| crystal | symmetry | system | theory | remark | result |
|---|---|---|---|---|---|
| Ba2Cu2ZrS5 | C2/m | - | r²SCAN+rVV10 | - | net magnetic moment μ 0.0 μB per atom |
| RuLaBH | P4/nmm, No. 129 | - | phonons alone in PBEsol, at 300 K | - | electronic mean free path ℓ at T = 300 K 1.6 nm |
| CrLaF6 | R-3, No. 148 | - | PBEsol | - | formation energy -3.3 eV atom⁻¹ |
| PbCs2GeCl6 | R3, No. 146 | - | HSE06 | - | calculated band gap Eg 2.7 eV |
| PtTcTi2 | Fm-3m, No. 225 | - | PBEsol with the coupling to phonons | - | electronic specific heat coefficient γ 11.99 mJ/(mol K²) |
| RhYB4 | Cmmm, No. 65 | - | PBEsol, Reuss's bound at 300 K | - | PBEsol-calculated K_Reuss at 300 K 217.9 GPa |
| Nb7Ba4O15 | P4/mmm, No. 123 | - | r²SCAN, for the best-conducting or the mean polarisation | above a zero of ε1 at 1.46 eV that is too damped to count | energy of the first plasmon for the polarisation of highest conductivity or averaged over polarisations 13.45 eV |
| Be3AuSc3Si2 | Cmcm, No. 63 | - | r2SCAN | - | calculated band gap Eg 0.0 eV |
| alpha-PbO | P4/nmm | - | a symmetry test for polarity (on r²SCAN+rVV10's structure) | - | intrinsic coercive field 0.0 MV/cm |
| BiPb | Amm2, No. 38 | - | r2SCAN | - | mass density 10.66 g/cc; cohesive energy per atom 2.48 eV atom⁻¹; Fermi-level density of states 0.523 per eV per atom |
| scheelite-type ZnSrF4 | - | - | HSE06 | - | formation energy -3.3 eV atom⁻¹ |
| half-Heusler NbRuSb | F-43m | temperature: 300 | PBEsol | - | largest principal value of the PBEsol BTE lattice thermal conductivity tensor at 300 K 21.93 W/mK; PBEsol Boltzmann-transport lattice thermal conductivity κl along the lowest-κ direction at 300 K 21.93 W/mK; ratio of κph in the most conductive direction to that in the least conductive (300 K, Boltzmann equation, PBEsol) 1.00; PBEsol-BTE mean phonon thermal conductivity at 300 K neglecting phonon-isotope scattering 22.54 W/mK; PBEsol-BTE average phonon linewidth normalized by frequency at 300 K 0.4 %; interband tunnelling share of κ_lat at 300 K (Boltzmann equation, PBEsol functional) 0.0 % |
| Bi4Ba3KO12 | Im-3m, No. 229 | - | r2SCAN | - | formation energy -1.8 eV atom⁻¹ |
| KI5O13 | C2, No. 5 | - | PBEsol | - | mass density 4.80 g/cc |
| SiHBr | P21/m | - | the Bethe-Salpeter equation (on r²SCAN's bands) | - | lowest singlet exciton binding energy from the Bethe–Salpeter equation 0.785 eV; energy separation from S1 to the first bright excitonic state 0.000 meV; total oscillator strength of the lowest bright exciton 0.92 per nm³; polarization-maximized oscillator strength of the lowest bright excitonic transition 2.8 per nm³; exciton singlet–triplet splitting 201.3 meV |
| Bi2O2Se | I4/mmm, No. 139 | - | HSE06 | - | calculated band gap Eg 1.1 eV |